* ZnO (zinc(II) oxide), Cu_Zn-N_O pair, charge 0, Cs symmetry, local vibrational mode: the only one, mainly a stretch of Cu-N: RPBE at r²SCAN's lattice (remark: its lab check passed, but had no case like this; may lie within the host's longitudinal optical band) harmonic frequency ω 607 cm-1
* substitutional B on a threefold-coordinated Ge site with three Ge neighbors near the HfO2/Ge(001) interface, 0.6 Å into the Ge from interface 2, the lower (001) face of Ge against HfO2: HSE06 (remark: one site in one model) total spin magnetization in charge state -1 1 Bohr magnetons, d(B–Ge), shortest bond of the B atom, q = -1 2.061 angstrom, intrinsic atomic orbital charge, B atom, q = -1 -0.61 e, largest Hirshfeld atomic magnetic moment, on B, in charge state -1 0.50 Bohr magnetons
* O interstitial in amorphous InGaZnO4, at a site where it rests at charge 0 as a peroxide ion, with O bonded to Ga at 1.95 Å, Ga at 2.16 Å, and O bonded to Zn at 1.99 Å, Ga at 2.03 Å: HISS (remark: a learned potential made the glass; not checked against measurements, and a related check on crystals missed; a single hole may be bound too weakly; one site in one model; includes a lasting rearrangement of the glass) E_c − ε(-/2-) 1.94 eV, ε(-/2-) − E_v 1.61 eV
* HfO2 (space group Pca21), Ta on Hf's site next to Y on Hf's site, charge +1, spin 1/2, about C1 symmetry, nucleus: Hf with 7 O at 2.08 to 2.25 Å, 2.11 Å from the atom with the most spin: r²SCAN on HSE06 geometries (remark: the electron may be partly the host's own) N↑ − N↓ in the atom's Voronoi cell -0.011 electrons
* amorphous In-Ga oxide (In:Ga = 3:1), O atom (bonded to 1 In and 2 Ga; 3.29 Å from the defect) at an O vacancy (charge +2; the missing O was bonded to 2 In and 2 Ga; nearest metals Ga at 2.2 Å, Ga at 2.3 Å, In at 2.3 Å, In at 2.4 Å and Ga at 3.6 Å): HSE06 on r²SCAN geometries (remark: such values missed their lab check; a learned potential made the glass; the sign means little, as η is near 1) ¹⁷O quadrupole coupling constant (C_Q) -5.20 MHz
* the transition state of the gas-phase abstraction Ta(CH3O)5 + H → Ta(CH3O)4(HCHO) + H2, doublet path: ωB97X-D3(BJ) C-H distance (breaking bond) 1.31 angstrom, C–H Mayer BO (bond being broken) 0.55, interatomic distance of the nascent H-H bond 0.99 angstrom, MBO of the forming H–H bond 0.43
* the aqueous cleavage of the Si-N bond of Si(OPO(OH)2)(OH)2-NHSiH3 (a cluster model of nitride in phosphoric acid) by water (helped by NH3), 3 further explicit waters, etchant at 1 mol/L, an alternative to the lowest path found, associative path: LC-ωPBE-D3(BJ)/SMD//B3LYP-D4 (remark: this method missed its lab check; ωB97M-V's Si-N barriers are far below those from measured etch rates) overall free-energy barrier ΔG‡ (25 °C, largest climb from the reactants or any earlier minimum) 59.7 kJ/mol
* GaN (gallium(III) nitride), Mg_Ga-Mn_Ga pair, charge -1, Cs symmetry, local vibrational mode: the 3rd highest of 4, in a phonon gap: r2SCAN mode kinetic energy fraction on the defect Mg 0.37, fraction of the mode's kinetic energy on a nearby Ga atom 0.08, squared amplitude of the normalised mass-weighted eigenvector on one N atom at a distance of 2.05 Å from the defect Mg 0.02, vibration angle of the defect's Mg atom with respect to the c-axis 34 degrees